According to HSE06, Ba$_{2}$La$_{2}$Cu$_{2}$Fe$_{2}$O$_{11}$ (space group P4mm, No. 99) has a computed band gap of 0.00 eV.